Calculated properties

| formula | symmetry | method | remark | energy of mixing from WPdSi and HfPdSi in the Pnma structure [meV/atom] |
|---|---|---|---|---|
| HfW3Pd4Si4 | Pm, monoclinic | PBEsol | doubtful: the cell and its end members may not have kept one structure | -8.191 |